Calculated properties

When HfTaAsP (space group P-6m2) is calculated with DFT-PBEsol, the lowest optical phonon frequency at Γ (imaginary shown as negative) is 79.39 cm-1.

We ran DFT-PBEsol on Sr4N2HCl (space group R-3m) and found that its lowest optical phonon frequency at Γ (imaginary shown as negative) is 43.59 cm-1, its mean high-frequency relative permittivity is 5.253, its isotropically averaged refractive index n(λ → ∞) is 2.292 and its birefringence (ne − no) is -0.083.

We ran DFT-r2SCAN on Y4S2TeSeH4 (space group C2/m) and found that its lowest optical phonon frequency at Γ (imaginary shown as negative) is 100.5 cm-1, its mean high-frequency relative permittivity is 7.778 and its isotropically averaged refractive index n(λ → ∞) is 2.789.

When Zn7S2Se2Te3 (space group R3m) is calculated with PET-OMat-S+D3(BJ) (machine-learned potential), the lowest optical phonon frequency at Γ (imaginary shown as negative) is 24.28 cm-1.

We ran DFT-PBEsol on Ta4CoSi (space group I422) (-1.6% [110] uniaxial strain) and found that its lowest optical phonon frequency at Γ (imaginary shown as negative) is 89.77 cm-1.

When Pd2P (space group Fm-3m) is calculated with DFT (LDA), the lowest optical phonon frequency at Γ (imaginary shown as negative) is 169.6 cm-1.

We ran DFT-r2SCAN on Co2VSi3 (space group P-4m2) and found that its lowest optical phonon frequency at Γ (imaginary shown as negative) is 220.4 cm-1.

We ran HISS on BaZnGe (space group P6_3/mmc) (cell parameters taken from CaZnGe) and found that its lowest optical phonon frequency at Γ (imaginary shown as negative) is 38.67 cm-1.

When Fe3Cu3Sb2As (space group P-6) is calculated with DFT-PBEsol (remark: not the ground state), the lowest optical phonon frequency at Γ (imaginary shown as negative) is -25.93 cm-1.

When CsSrH2F (space group P4/mmm) ((001) plane strained biaxially by +1%) is calculated with DFT-r2SCAN, the lowest optical phonon frequency at Γ (imaginary shown as negative) is 38.64 cm-1, the mean high-frequency relative permittivity is 2.724, the isotropically averaged refractive index n(λ → ∞) is 1.650 and the birefringence (ne − no) is -0.015.

We ran DFT-r2SCAN on WGe2 (space group I4/mmm) (+1% biaxial strain in the (001) plane) and found that its lowest optical phonon frequency at Γ (imaginary shown as negative) is 158.3 cm-1.

When CdAt2 (space group R-3m) (at 1 GPa) is calculated with r2SCAN+D3(BJ), the lowest optical phonon frequency at Γ (imaginary shown as negative) is 41.52 cm-1.